DFT-r2SCAN gives interstitial Ar in ZrTiN2 (R-3m) (remark: with the framework broken) a binding energy of a single interstitial Ar atom of -12.75 eV. DFT-r2SCAN gives an interstitial Ar atom in Al₄Co (Cmmm) (remark: with the framework broken) a binding energy of a single interstitial Ar atom of -5.53 eV.